Calculated properties

Formula, Symmetry, Method, Gravimetric heat capacity at constant volume (298 K) [kJ/(kg K)]
Ba2AgP, "R-3m, #166", r2SCAN+rVV10, 0.235
Rb2Cd(CO3)2, "R-3m, #166", DFT (r2SCAN), 0.471
BaS4O13, "C2/c, #15", DFT (r2SCAN), 0.608
Sr2MnO3F, "P4/nmm, #129", r2SCAN+U, 0.496
Pu(SeO3)2, "P2_1/c, #14", DFT (r2SCAN), 0.347
MgCuP, "Pnma, #62", DFT (r2SCAN), 0.575
Eu7Cl2F12, P-6, DFT (r2SCAN), 0.354
CrNb2O6, "C2/c, #15", r2SCAN+U, 0.506
BaNi3V2O8(OH)2, R-3m, r2SCAN+U, 0.535
CaCrF6, "R-3, #148", r2SCAN+U, 0.797
Fe3VSe4, "P-4, #81", DFT (r2SCAN), 0.346
K2ZnSi2O6, "C222_1, #20", DFT (r2SCAN), 0.661
Mg2Si5N8, "Cc, #9", DFT (r2SCAN), 0.716
C13H14Cl2CoN2, "Imm2, #44", r2SCAN+rVV10, 0.912
K2BiScTe4, "P2/m, #10", r2SCAN+rVV10, 0.231
K2SrZn2O4, "C2/m, #12", DFT (r2SCAN), 0.543